MACE-MPA-0 (machine-learned potential) run on trigonal Sn2Ge3Pb3 (P3m1, trigonal) finished: formation energy from the elements = 0.22 eV per atom
PBE run on tetragonal PtRh4Al5 (P4/m, tetragonal) (remark: doubtful: it includes the strain energy of another functional's geometry) finished: formation energy from the elements = -1.03 eV per atom
MACE-MPA-0 (machine-learned potential) run on tetragonal HfSnTe4 (I-4, tetragonal) finished: formation energy from the elements = -0.30 eV per atom
PBEsol run on AuGaSTe (Aem2) finished: formation energy from the elements = -0.22 eV per atom
LAK run on orthorhombic ordered Ta0.5Nb0.5MoAl6 (Pmmm, orthorhombic) (remark: doubtful: it includes the strain energy of another functional's geometry) finished: formation energy from the elements = -0.38 eV per atom
rev-vdW-DF2 run on tetragonal Pb2OTe (P-4m2, tetragonal) finished: formation energy from the elements = -0.15 eV per atom
MACE-MPA-0 (machine-learned potential) run on tetragonal HfZrTiN3 (I4mm, tetragonal) finished: formation energy from the elements = -1.75 eV per atom
r2SCAN run on orthorhombic PdAuSn8 (C222, orthorhombic) finished: formation energy from the elements = -0.06 eV per atom
PBEsol run on orthorhombic ordered Ca0.5Sr0.5Hf0.5Ti0.5O3 (Pmm2, orthorhombic) finished: formation energy from the elements = -3.28 eV per atom
SCAN run on trigonal InGa5P6 (P3m1, trigonal) (remark: doubtful: it includes the strain energy of another functional's geometry) finished: formation energy from the elements = -0.41 eV per atom
vdW-DF-cx run on orthorhombic ordered Hf0.5Zr0.5O2 (Cmmm, orthorhombic) (remark: doubtful: it includes the strain energy of another functional's geometry) finished: formation energy from the elements = -3.63 eV per atom
PET-OMat-S (machine-learned potential) run on orthorhombic Fe2PtNi (Pmmm, orthorhombic) finished: formation energy from the elements = -0.15 eV per atom